First-principles data

LiScNiSi (space group F-43m), -1.2% biaxial strain in the (001) plane by rev-vdW-DF2 -> strain-induced change in total energy 2.597 meV/atom, mean biaxial stress (tension positive) -2.600 GPa
Ta2O5 (space group Cmmm), +3% shear strain between [001] and [100] by r²SCAN+D3(BJ) -> strain-induced change in total energy 2.597 meV/atom, τ 2.021 GPa
B2PAs (space group No. 115), uniaxially strained by -3.6% along [100], zero transverse strain by PET-MAD-S 1.6 (machine-learned potential) -> strain-induced change in total energy 18.70 meV/atom, uniaxial stress σ (positive in tension) -13.88 GPa
Pb3Sn2S4Se (space group R3m), +0.8% biaxial strain in the (0001) plane by LDA -> strain-induced change in total energy 0.849 meV/atom, mean biaxial stress (tension positive) 0.709 GPa
delafossite CuInO2, -0.75% [11-20] uniaxial strain by r²SCAN -> strain-induced change in total energy 0.346 meV/atom, uniaxial stress σ (positive in tension) -1.082 GPa
GaAl2PAs2 (space group No. 119), -1% [001] uniaxial strain by r²SCAN -> strain-induced change in total energy 0.589 meV/atom, uniaxial stress σ (positive in tension) -0.831 GPa
Mg3ZnTe4 (space group No. 215), +3% (111) biaxial strain by r²SCAN -> strain-induced change in total energy 13.12 meV/atom, mean biaxial stress (tension positive) 2.094 GPa
RbAlPH (space group P63mc), -1.5% biaxial strain in the (0001) plane by r²SCAN -> strain-induced change in total energy 3.483 meV/atom, mean biaxial stress (tension positive) -1.751 GPa